We ran r2SCAN on Ho3Ru4Si12 (Cmce) and found that its plasma frequency is 1.90 eV, its rms Fermi velocity is 3.35 ×10⁵ m/s, its resistivity times mean free path is 49.4 ×10⁻¹⁶ Ω m², its lowest plasma frequency is 1.86 eV, its highest plasma frequency is 1.92 eV and its resistivity times mean free path along best axis is 48.7 ×10⁻¹⁶ Ω m².

When NaRu(CO3)2 (R-3) is calculated with r2SCAN shifted to the HSE06 gap, the refractive index at long wavelengths is 1.92, the electronic permittivity is 3.68, the refractive index at 589 nm is 2.01, the birefringence at long wavelengths is 0.372, the birefringence at 589 nm is 0.480 and the onset of direct absorption at 1 per μm is 2.56 eV.

We ran r2SCAN+SOC on magnesium molybdate (P2/c) and found that its valence spin splitting is 0.00 meV, its valence spin splitting coefficient α is 0.00 eV Å, its conduction spin splitting is 0.00 meV and its conduction spin splitting coefficient α is 0.00 eV Å.

When SrPd2SiP (I4mm) is calculated with r2SCAN, the nearest neighbours (Si–P) is 2.31 Å, the nearest neighbours (Pd–Si) is 2.47 Å and the nearest neighbours (Sr–P) is 3.19 Å.